DFT results

r²SCAN run on ordered Cd0.8Zn0.2Te in R3m finished: cell length a = 4.570 Å, cell length c = 56.21 Å, mass density = 5.649 g/cm^3, average nearest-neighbor distance ⟨dNN⟩ = 2.780 Å
HSE06 run on Sc4Al3GaO12 in P-1 finished: lowest optical phonon frequency at Γ (imaginary shown as negative) = 133.8 1/cm
GFN1-xTB (tight binding) run on B2NP in P-4m2 (remark: without LO-TO splitting) finished: highest phonon wavenumber at q = 0 (without LO–TO splitting) = 909 1/cm
rVV10 run on La2SeF2Cl2 in R-3m, +2.4% uniaxial strain along [1-100], other dimensions held finished: ΔE vs. the undeformed cell = 4.878 meV per atom, uniaxial stress (tension positive) = 2.751 GPa